InHClF (Pmmm); LAK (remark: doubtful: it includes the strain energy of another functional's geometry); formation energy referenced to the P4/mmm phases of InHF₂ and InHCl₂ -5.857 meV atom⁻¹